First-principles data

Formula & Symmetry & Theory & Mean electron effective mass [m_e] \\
\hline
GaYO3 & R-3c & WC & 0.48 \\
Hf3GeO8 & C2/m & PBE+rVV10L & 0.52 \\